Within DFT (LDA), a neutral In vacancy (site 2 of 3) in In6AlP7 [I-4m2] (28-atom cell) is found to have a computed largest energy gap near the Fermi level of 0.682 eV and a computed HOMO-LUMO energy gap ΔE_HL of 0.000 eV. Within PBE0@PBE, a (110)-oriented surface of AlAs (aluminum arsenide) (t_film = 10.1 Å) is found to have a computed E_g of 2.05 eV. Experiment gives bulk AlAs (F-43m) a band gap of 2.2 eV (0 K). Within PBE+D3(BJ), a neutral vacancy on the sulfur sublattice in trigonal W₂SSe₃ [P3m1, #156] (vs. pure elements, 24 atoms/cell) is found to have a ΔE_f of 3.83 eV. Within DFT-PBEsol, a (110)-oriented surface of tetragonal HfZrZn [I4mm, #107] (t_film = 6.8 Å) is found to have a N(E) within ~0.2 eV of E_F of 1.019 states/eV per atom. Within DFT-PBEsol, a (010)-oriented surface of monoclinic In₆P₅As [Cm, #8] (t_film = 18.8 Å) is found to have a valence band maximum below the vacuum level of 5.09 eV. A neutral Cl interstitial in CsICl2 [R-3m] (32-atom cell) was studied in DFT (LDA), where its total spin magnetic moment of the cell equals 1 μ_B and its largest on-site spin moment equals 0.202 μ_B. Within MACE-MPA-0 (machine-learned potential), triclinic Na₂Ga₂SiGe₃O₁₂ [P1, #1] is found to have a V/N of 11.7 Å^3/atom. Within DFT (LDA), neutral antisite tellurium on the chromium sublattice in a sheet of GeCrTe₃ (30-atom supercell) is found to have an E_vac − E_F of 4.71 eV.